{"compound": "ScPd2Pb", "space_group": "Fm-3m", "method": "HSE", "computed E_gap [eV]": 0.00}
{"compound": "BaAsF(001) slab", "space_group": "#63", "system": "film thickness 10.7 Å", "method": "r²SCAN", "average DOS within approximately ±0.2 eV of the Fermi level [states/eV per atom]": 0.170}